Computed values

r²SCAN gives O vacancy with added F near the amorphous Al2O3/amorphous InGaZnO4 interface (distance from interface 1 into the amorphous InGaZnO4: 6.4 Å) (remark: one site in one model; the defect moves or rebonds away from this site; a lower structure may be missing; includes a wider rearrangement of the stack; not checked against measurements) a binding energy (positive if bound) relative to interstitial F 6.3 Å into the amorphous InGaZnO4 (Fermi level at the CBM of amorphous InGaZnO4) of 0.45 eV.